Computed values

r²SCAN with HSE06 band edges + a polaron self-interaction correction run on ordered Hf0.5Zr0.5O2 in Cmmm, No. 65, yttrium substitutional on zirconium (remark: this method missed its lab check on levels) finished: 0–0 transition energy for electron capture starting from charge state 0 = 4.75 eV, relaxation energy for electron capture in charge state 0 = 1.15 eV, mean phonon energy Eph for capture of an electron by the 0 charge state = 50 meV, lower limit of the Huang-Rhys parameter for electron capture at q = 0 = 22.9, classical energy barrier to non-radiative electron capture by the defect in charge state 0 = 2.80 eV, free-to-bound emission linewidth at 300 K (electron capture in charge state 0) = 0.66 eV
HSE run on InAl7N8 in Cm, Ag on In's site, an ordered alloy finished: 0–0 transition energy for electron capture starting from charge state -1 = 2.11 eV, relaxation energy for electron capture in charge state -1 = 0.50 eV, mean phonon energy Eph for capture of an electron by the -1 charge state = 83 meV, lower limit of the Huang-Rhys parameter for electron capture at q = -1 = 6.0, classical energy barrier to non-radiative electron capture by the defect in charge state -1 = 1.29 eV, peak emission energy Eem for electron capture at charge -1 (if radiative) = 1.61 eV
HSE run on B4C in Cm, No. 8, hydrogen substitutional on carbon, at the 2a Wyckoff position with 4 B nearest neighbours, average distance 1.56 Å (remark: this method missed its lab check on levels) finished: 0–0 transition energy for electron capture starting from charge state 0 = 2.87 eV, relaxation energy for electron capture in charge state 0 = 0.61 eV, mean phonon energy Eph for capture of an electron by the 0 charge state = 86 meV, lower limit of the Huang-Rhys parameter for electron capture at q = 0 = 7.1, classical energy barrier to non-radiative electron capture by the defect in charge state 0 = 2.11 eV, peak emission energy Eem for electron capture at charge 0 (if radiative) = 2.27 eV
r²SCAN with HSE06 band edges run on tetragonal ZrO2, cerium substitutional on zirconium (remark: not checked against measurements) finished: zero-phonon line for hole capture in charge state -1 = 3.99 eV, Franck-Condon shift dFC for capture of a hole by a center of charge -1 = 0.92 eV, ⟨ħω⟩ (h⁺ capture, initial q = -1) = 71 meV, lower bound to the Huang-Rhys S factor for hole capture at a centre in charge state -1 = 13.0, classical hole capture barrier (q = -1) = 2.54 eV, emission FWHM at 300 K for hole capture in charge state -1 = 0.64 eV
DD-RSH-CAM run on zinc-blende InP in F-43m, interstitial Mo (remark: a lower state may be missing; this method missed its lab check on levels) finished: 0–0 transition energy for electron capture starting from charge state +2 = 0.95 eV, relaxation energy for electron capture in charge state +2 = 0.22 eV, mean phonon energy Eph for capture of an electron by the +2 charge state = 32 meV, lower limit of the Huang-Rhys parameter for electron capture at q = +2 = 7.0, classical energy barrier to non-radiative electron capture by the defect in charge state +2 = 0.59 eV, peak emission energy Eem for electron capture at charge +2 (if radiative) = 0.73 eV
DD-RSH-CAM run on h-BN in P63/mmc, Na on B's site (remark: a charge may not be stable) finished: zero-phonon line for hole capture in charge state -1 = 3.54 eV, Franck-Condon shift dFC for capture of a hole by a center of charge -1 = 1.35 eV, ⟨ħω⟩ (h⁺ capture, initial q = -1) = 71 meV, classical hole capture barrier (q = -1) = 0.89 eV, photoluminescence peak energy for radiative recombination of a valence-band hole with the defect in charge state -1 = 2.19 eV, emission FWHM at 300 K for hole capture in charge state -1 = 0.78 eV
HSE run on 4H-SiC, interstitial nickel (remark: a lower state may be missing; this method missed its lab check on levels) finished: 0–0 transition energy for electron capture starting from charge state +1 = 2.46 eV, relaxation energy for electron capture in charge state +1 = 0.39 eV, mean phonon energy Eph for capture of an electron by the +1 charge state = 91 meV, lower limit of the Huang-Rhys parameter for electron capture at q = +1 = 4.3, classical energy barrier to non-radiative electron capture by the defect in charge state +1 = 2.73 eV, peak emission energy Eem for electron capture at charge +1 (if radiative) = 2.07 eV
DD-RSH-CAM run on zinc blende Ge0.5Si0.5, nickel substitutional on germanium (remark: this method missed its lab check on levels) finished: 0–0 transition energy for electron capture starting from charge state 0 = 0.80 eV
HSE run on HfO2 in Pca21, interstitial Pd (remark: a lower state may be missing; this method missed its lab check on levels) finished: 0–0 transition energy for electron capture starting from charge state +1 = 3.14 eV, relaxation energy for electron capture in charge state +1 = 1.41 eV, mean phonon energy Eph for capture of an electron by the +1 charge state = 60 meV, classical energy barrier to non-radiative electron capture by the defect in charge state +1 = 0.53 eV, peak emission energy Eem for electron capture at charge +1 (if radiative) = 1.73 eV, free-to-bound emission linewidth at 300 K (electron capture in charge state +1) = 0.76 eV
DD-RSH-CAM run on 3R-MoS2, carbon substitutional on molybdenum finished: zero-phonon line for hole capture in charge state -2 = 0.96 eV, Franck-Condon shift dFC for capture of a hole by a center of charge -2 = 0.07 eV, photoluminescence peak energy for radiative recombination of a valence-band hole with the defect in charge state -2 = 0.90 eV, emission FWHM at 300 K for hole capture in charge state -2 = 0.14 eV
DD-RSH-CAM run on rhombohedral AlF3, zirconium substitutional on aluminum (remark: this method missed its lab check on levels) finished: zero-phonon line for hole capture in charge state 0 = 10.52 eV, Franck-Condon shift dFC for capture of a hole by a center of charge 0 = 1.54 eV, ⟨ħω⟩ (h⁺ capture, initial q = 0) = 85 meV, lower bound to the Huang-Rhys S factor for hole capture at a centre in charge state 0 = 18.0, classical hole capture barrier (q = 0) = 13.12 eV, photoluminescence peak energy for radiative recombination of a valence-band hole with the defect in charge state 0 = 8.98 eV
DD-RSH-CAM run on ZnInGaO4 in R3m, No. 160, niobium substitutional on indium finished: zero-phonon line for hole capture in charge state +1 = 3.79 eV, Franck-Condon shift dFC for capture of a hole by a center of charge +1 = 1.11 eV, ⟨ħω⟩ (h⁺ capture, initial q = +1) = 73 meV, lower bound to the Huang-Rhys S factor for hole capture at a centre in charge state +1 = 15.1, classical hole capture barrier (q = +1) = 1.62 eV, photoluminescence peak energy for radiative recombination of a valence-band hole with the defect in charge state +1 = 2.68 eV
HSE run on rutile SnO2 in P42/mnm, No. 136, rhodium substitutional on tin finished: 0–0 transition energy for electron capture starting from charge state +1 = 1.89 eV, relaxation energy for electron capture in charge state +1 = 0.63 eV, mean phonon energy Eph for capture of an electron by the +1 charge state = 79 meV, lower limit of the Huang-Rhys parameter for electron capture at q = +1 = 8.0, classical energy barrier to non-radiative electron capture by the defect in charge state +1 = 0.63 eV, peak emission energy Eem for electron capture at charge +1 (if radiative) = 1.26 eV
r²SCAN+rVV10 with HSE06 band edges run on CdI2-type HfS2, ruthenium substitutional on hafnium finished: 0–0 transition energy for electron capture starting from charge state 0 = 1.16 eV, relaxation energy for electron capture in charge state 0 = 0.35 eV, mean phonon energy Eph for capture of an electron by the 0 charge state = 27 meV, lower limit of the Huang-Rhys parameter for electron capture at q = 0 = 13.2, classical energy barrier to non-radiative electron capture by the defect in charge state 0 = 0.46 eV, free-to-bound emission linewidth at 300 K (electron capture in charge state 0) = 0.33 eV
r²SCAN with HSE06 band edges + a polaron self-interaction correction run on β-Si3N4, potassium substitutional on silicon (remark: an unsure finite-size correction) finished: 0–0 transition energy for electron capture starting from charge state -2 = 2.66 eV, relaxation energy for electron capture in charge state -2 = 0.80 eV, mean phonon energy Eph for capture of an electron by the -2 charge state = 94 meV, lower limit of the Huang-Rhys parameter for electron capture at q = -2 = 8.5, classical energy barrier to non-radiative electron capture by the defect in charge state -2 = 1.07 eV, free-to-bound emission linewidth at 300 K (electron capture in charge state -2) = 0.67 eV